Calculated properties

Crystal  System  Theory  Remark  Electronic adsorption energy ΔE_ads, exothermic negative [eV]
FNO adsorbed on α-cristobalite SiO2(101) with 4.9 single silanols per nm²  coverage 0.61 per nm², intact  HSE06-D3//r2SCAN+rVV10  the same calculation in r2SCAN+rVV10 missed its lab check  -0.43